DFT results

Calculations on one H2S molecule on free-standing monolayer h-BN with a ten-atom hole (two fused rings) whose 8 rim atoms each carry one H (the relaxed defect's two sides differ, and one is called the upper, in its physisorption well on the upper side) with r2SCAN+rVV10 yield a d<sub>min</sub>(S_mol–B_sheet) of 3.78 Å, a longest S–H bond in the molecule of 1.343 Å, a largest sheet-atom displacement of 0.59 Å and a net spin magnetic moment μ<sub>s</sub> of 0.00 μB.